DFT results

## clean Si₀.₅Ge₀.₅(001)-(2×1) strained to Si (−2.0%), reaction BH3(g) → BH2* + H* (dissociative adsorption; BH2 goes to the Si atom and H to the Ge atom) at the two atoms of one dimer (bare Si and bare Ge), in-plane supercell area 2.36 nm²
r2SCAN+rVV10 results
remark: one random arrangement of the alloy
bond distance of the new B-Si bond in the product state: 1.94 Å
bond distance of the new H-Ge bond in the product state: 1.54 Å